First-principles data

Compound	Symmetry	Case	Theory	Remark	Surface energy [J/m²]
tetragonal sodium borohydride(001)	No. 137	film thickness 5.8 Å	r2SCAN	doubtful: it includes the strain energy of another functional's geometry	0.18
monoclinic ZnSiS<sub>3</sub>(010)	No. 9	film thickness 11.1 Å	MACE-MPA-0 (machine-learned potential)	-	0.37
fcc lanthanum(001)	No. 225	film thickness 7.7 Å	r2SCAN	-	0.70
trigonal ZnMgO<sub>2</sub>(11-20)	No. 156	film thickness 4.9 Å	MACE-MPA-0 (machine-learned potential)	-	1.17
monoclinic PdBi<sub>2</sub>(110)	-	film thickness 8.2 Å	PET-OMat-S (machine-learned potential)	-	0.58
hexagonal zirconium nitride(11-20)	No. 194	film thickness 11.1 Å	PET-OMAD-S (machine-learned potential)	-	2.54
zinc-blende CdS	F-43m	(110) surface, 6.3 Å film	PBEsol	doubtful: it includes the strain energy of another functional's geometry	0.46
In3P2Sb	P3m1	(11-20) surface, 6.6 Å film	LDA	doubtful: it includes the strain energy of another functional's geometry	0.64